Simulation summary

shorted BaTiO3 FeCAP (P4mm phase, (001) orientation) with SrO-terminated SrRuO3(001) on both sides, 17 cation planes thick, ending in TiO2, cubic perovskite SrRuO3 strained to fit the film, abrupt single-domain model, with Zr in place of all the outermost cations at its top interface, at the bottom electrode | RPBE on r2SCAN+rVV10 geometries (remark: the same calculation in r2SCAN+rVV10 missed its lab check; a band edge is near the Fermi level in r2SCAN+rVV10, so carriers may spill into the film; includes any change in the interface's bonding) | change in the electron barrier on polarization switching (pointing away from the electrode minus toward it): 0.86 eV